DFT results

r-BN in R3m, sheet, 4 layers; rev-vdW-DF2 (remark: doubtful); ionization potential (IP): 5.62 eV
anticotunnite Na₂S, (001) slab, d_slab = 4.2 Å; PBE+D4; ionization potential (IP): 3.03 eV
ordered In₀.₅Ga₀.₅Se, two-dimensional structure; PBEsol; ionization potential (IP): 5.37 eV
orthorhombic Au₂O₃ in Fdd2, (010) slab, d_slab = 6.4 Å; PBEsol; ionization potential (IP): 6.54 eV
trigonal ordered Cd₀.₅Zn₀.₅S in P3m1, (112̄0) slab, d_slab = 5.9 Å; RPBE; ionization potential (IP): 6.04 eV
rhombohedral CdHgSTe in R3m, (112̄0) slab, d_slab = 6.6 Å; PBEsol; ionization potential (IP): 5.38 eV
rhombohedral TlBiSeTe in R3m, (112̄0) slab, d_slab = 6.6 Å; optB88-vdW; ionization potential (IP): 4.50 eV
BiSbSe₂Te, two-dimensional structure; HSE06; ionization potential (IP): 6.02 eV
cotunnite-type CaH2 in Pnma, (010) surface, 7.1 Å film; SCAN; ionization potential (IP): 4.60 eV
beta-Si₃N₄, (0001) slab, d_slab = 7.3 Å; PBE0@PBE; ionization potential (IP): 7.06 eV
orthorhombic In₃Ga₂PAs₄ in Imm2, (100) slab, d_slab = 6.3 Å; PBE; ionization potential (IP): 4.91 eV
wurtzite CdO in P63mc, (10-10) surface, 9.3 Å film; r2SCAN; ionization potential (IP): 5.70 eV
monoclinic Al₄PAs₂Sb in Cm, (010) slab, d_slab = 8.1 Å; optB88-vdW; ionization potential (IP): 5.34 eV
pyrite-type GeO₂, (001) slab, d_slab = 7.1 Å; PBEsol+D3; ionization potential (IP): 7.96 eV
rhombohedral ordered K₀.₅Na₀.₅I in R3̄m, (112̄0) slab, d_slab = 4.7 Å; LDA; ionization potential (IP): 5.48 eV
Sc2TaNbO8 in Immm, (001) surface, 10.3 Å film; RPBE; ionization potential (IP): 6.87 eV